Simulation summary

* PdCuAu₂ (space group P4/mmm): r²SCAN unscreened Drude plasma energy 7.01 eV, smallest eigenvalue of the unscreened plasma frequency tensor 6.57 eV, −Re(ε)/Im(ε) at a wavelength of 633 nm 0.48, solar absorptance at zero transmittance 34 %, luminous transmittance T_lum for a 10 nm thin film 30 %, width of the hyperbolic frequency range 0.00 eV
* NaCuScTe3 (space group P21/m): r2SCAN+rVV10 unscreened Drude plasma energy 2.63 eV, smallest eigenvalue of the unscreened plasma frequency tensor 0.39 eV, lowest plasmon energy ħω_pl 1.38 eV, energy width of the transparent range above the plasmon 0.00 eV, solar absorptance at zero transmittance 67 %, luminous transmittance T_lum for a 10 nm thin film 57 %
* Li₆Co₂OF₁₁ (space group P1): r2SCAN+U mean atomic volume 10.0 Å3/atom
* BaCu₂Al₅ (space group Immm): r²SCAN L* 83, a* value -1, CIELAB b* -1, CIELAB chroma C* 1
* KBi(IO₃)₃(OH) (space group P1̄): r²SCAN occupation n_3p per K atom 6.0, centre of gravity of the occupied K 3p states with respect to the top of the valence band -11.05 eV, occupation n_6s per Bi atom 1.8, centre of gravity of the occupied Bi 6s states with respect to the top of the valence band -7.69 eV, occupation n_6p per Bi atom 1.2, centre of gravity of the occupied Bi 6p states with respect to the top of the valence band -4.02 eV
* Ba₂Pd₃InSn₄ (space group P4̄m2): r²SCAN ħω_p 4.34 eV, root-mean-square Fermi velocity 6.62 ×10⁵ m/s, ρλ 17.7 ×10⁻¹⁶ Ω m², smallest intraband plasma frequency 3.01 eV, largest principal plasma frequency 4.87 eV, ρλ along the most favorable axis 14.1 ×10⁻¹⁶ Ω m²
* Ba₃Mn₂PtO₉ (space group R3̄m): HSE theoretical smallest direct gap 3.18 eV, theoretical Eg^SOC 3.01 eV
* Ag₃SbF₈ (space group C222): r2SCAN+rVV10 me* (DOS) 0.71 m₀, effective density of states for electrons at T = 300 K 1.5e+19 cm⁻³, CB1–CB2 separation 1.46 eV, effective mass of a hole (m*h) 6.6 m₀, density of states effective mass of holes 11 m₀, Nv at 300 K 9.3e+20 cm⁻³
* Mn₂NiCuSb₂ (space group R3m): r²SCAN mean atomic volume 17.9 Å3/atom
* AgAuSe (space group Cc): r2SCAN+rVV10 electron effective mass along b 0.19 m₀, electron effective mass along [001] 0.23 m₀, effective electron mass along a* 0.42 m₀
* C₁₄H₁₄O₅ (space group P1̄): r2SCAN+rVV10 mean atomic volume 8.6 Å3/atom
* Mg₇In₅ (space group C2/m): r²SCAN volume-normalized absorption cross section of a small nanosphere in water (400–700 nm) 4.9 μm²/μm³, volume-normalized absorption cross section of a small nanosphere in water (700–1350 nm) 1.3 μm²/μm³